Calculations on a beryllium–oxygen divacancy in wurtzite BeO (P6_3mc) (in its lowest form at each charge) with DD-r2SCAN (remark: not checked against measurements) yield a relaxation volume for q = -1, EF at the VBM of 2.7 Å^3, a relaxation volume in charge state -1 with the Fermi level at the conduction band minimum of -5.4 Å^3, a dE_f/dε_∥ ((001) biaxial strain, tension positive, charge state -1, EF = E_VBM) of -127 meV/%, a lowest slope of formation energy vs. tensile strain among defect orientations, uniaxial stress along [100], charge -1, Fermi level at the valence band maximum of -49 meV/% and a max ∂E_form/∂ε for [100] uniaxial stress, tension positive, maximum taken over orientations, charge state q = -1, εF = VBM of -47 meV/%.
Calculations on the reaction Ru(Cp)* → Ru(cyclo[CCHCHCHCH])* + H* on Ru(0001) with optB88-vdW//rev-vdW-DF2 (remark: this method puts whole depositions too far uphill) yield a ΔrE for separately adsorbed species of 0.02 eV.
Calculations on (Zn, Si)-codoped w-GaN with Zn on 16.7% and Si on 16.7% of cation sites ((0001) film at 0% biaxial strain, one quasi-random Ga32Zn8Si8N48 cell, single domain) with DFT (LDA) (remark: the same calculation in r2SCAN+rVV10 missed its lab check) yield a clamped-film piezoelectric coefficient d33,f along the film normal of 1.96 pm/V.
With r2SCAN-D4//ωB97X-D3(BJ), we obtain for the gas-phase dissociative electron attachment e⁻ + Ru(EtCp)Me(CO) → RuMe(CO) + EtCp⁻ (remark: not checked against measurements) a thermochemical threshold Eth(0 K) of 2.07 eV.